Simulation summary

Calculations on Ba1 Ni2 P2 (103) (I4/mmm) (top layer Ni, then BaP2) with DFT-r2SCAN yield an isotropic surface stress f (tensile positive) of 0.2 N/m.
With DFT-r2SCAN, we obtain for O12 W4 Zr1 (301) (I4/mmm) (top layer O, then half a plane of W and 2 O) an isotropic surface stress f (tensile positive) of 1.2 N/m.
Calculations on Sn1 Ti2 (10-10) (P6_3/mmc) (top layer TiSn, then 2 Ti) with DFT-r2SCAN yield an isotropic surface stress f (tensile positive) of 2.7 N/m.
With r2SCAN+rVV10, we obtain for the (110) surface of Mg2TeS (I-42d) (ending in Mg over TeS) an isotropic surface stress f (tensile positive) of 0.1 N/m.
With DFT-r2SCAN, we obtain for a (110)-oriented surface of EuGe2 (europium digermanide) (Cmmm) (top layer half a plane of Eu, then Ge) an isotropic surface stress f (tensile positive) of 0.2 N/m.
Calculations on Ba1 Mg2 Pt1 (100) (Cmcm) (top layer Ba1 Mg2 Pt1, then Ba1 Mg2 Pt1) with DFT-r2SCAN yield an isotropic surface stress f (tensile positive) of 0.5 N/m.
With DFT-r2SCAN, we obtain for a (001)-oriented surface of ScVO4 (scandium vanadate) (Cmcm) (top layer half a plane of Sc, then O) an isotropic surface stress f (tensile positive) of -0.3 N/m.
Calculations on Bi1 I1 O3 Te1 (210) (P2_1/c) (top layer TeO (out of BiTeO2), then half a plane of O, Te, half a plane of I, O, half a plane of O, half a plane of I, half a plane of O, BiO (out of BiTeO2) and Bi) with r2SCAN+rVV10 yield an isotropic surface stress f (tensile positive) of 0.0 N/m.
Calculations on the (11-20) surface of MgHgS2 (R3m) (ending in MgHgS2 over MgHgS2) with DFT-r2SCAN yield an isotropic surface stress f (tensile positive) of 0.1 N/m.
Calculations on Ge1 Ir1 Ti1 (001) (Pnma) (top layer Ti, then Ge) with DFT-r2SCAN yield an isotropic surface stress f (tensile positive) of 4.8 N/m.
Calculations on pyrite-type silicon diphosphide (100) (top layer P, then Si) with DFT-r2SCAN yield an isotropic surface stress f (tensile positive) of 1.9 N/m.
Calculations on La2 Ni4 Sb3 Sn1 (112) (P-4m2) (top layer NiSb, then La2Ni2SnSb) with DFT-r2SCAN yield an isotropic surface stress f (tensile positive) of 0.1 N/m.
With DFT-r2SCAN, we obtain for Ga5 Mn2 (110) (P4/mbm) (top layer MnGa2, then 2 Ga) an isotropic surface stress f (tensile positive) of 0.9 N/m.
With DFT-r2SCAN, we obtain for In9 Ni4 Pr11 (110) (Cmmm) (top layer half a plane of Pr, then PrIn) an isotropic surface stress f (tensile positive) of 0.8 N/m.
With DFT-r2SCAN, we obtain for Ag1 Cu1 Ga4 (001) (P4/mmm) (top layer half a plane of Ag, then 2 Ga) an isotropic surface stress f (tensile positive) of -0.7 N/m.
Calculations on rocksalt calcium sulfide (110) (Fm-3m) (top layer half a plane of CaS, then CaS) with DFT-r2SCAN yield an isotropic surface stress f (tensile positive) of 0.5 N/m.